Simulation summary

Task: estimate the PBEsol result for InGaCrAlO6 (space group R3) (spins 120° spiral).
Answer: magnetization M 0.0 μ_B/atom